First-principles data

NbP [No. 109], ε_biax = -2.4% in the (100) plane
functional: GGA-PBE
volume per atom: 15.6 Å³/atom

Li4H4SeSO10 [No. 1], +1% [100] uniaxial strain
functional: HSE06@PBE
theoretical energy band gap: 6.40 eV

Li5AsCl2 [R-3m], at 6 GPa
functional: GGA-PBEsol
unit cell dimension a: 4.000 Å
unit-cell parameter c: 26.45 Å
density ρ: 2.454 g/cm^3
average nearest-neighbor distance ⟨d_NN⟩: 2.406 Å
⟨d⟩ from the As site to its 8 NNs: 2.362 Å

HfZrO4 [No. 7], +1.5% biaxial strain in (100), no Poisson relaxation
functional: GGA-PBE
average nearest-neighbor distance ⟨d_NN⟩: 2.097 Å
shortest center-to-vertex distance in the O coordination polyhedron: 2.059 Å
longest O bond length in the first coordination shell: 2.355 Å

L1₁-ordered PtCu
functional: LDA
volume per atom: 13.0 Å³/atom

Co3NiSi8 [No. 139], +0.75% [110] uniaxial strain
functional: GGA-PBE
average DOS within approximately ±0.4 eV of the Fermi level: 0.279 states/eV per atom
E_strained − E_unstrained: 0.481 meV per atom
uniaxial stress σ (positive in tension): 1.435 GPa

RbV3P5O19 [No. 1]
functional: r²SCAN
maximum site-projected spin moment: 1.030 μB

LiAg3Al4O8 [No. 5]
functional: GGA-PBEsol
electron effective mass m*: 0.43 mₑ